DFT results

r2SCAN run on LaY3Mg [C2/m, #12] finished: V/N = 33 Å³ per atom
r²SCAN+U run on MgFeTiO4 [P4_1, #76] finished: energy above the convex hull = 23 meV/atom, volumetric mass density = 4.13 g cm⁻³
r²SCAN+rVV10 run on ordered BaTe0.5S0.5 [Pmmn, #59] finished: energy separation between the two highest valence bands = 0.00 eV
r2SCAN run on Ba2Au3Ga4Sb [P-4m2, #115] finished: real part of the dielectric function at 633 nm = -2.7, absorptive part ε_2 of the complex permittivity for 633 nm light = 19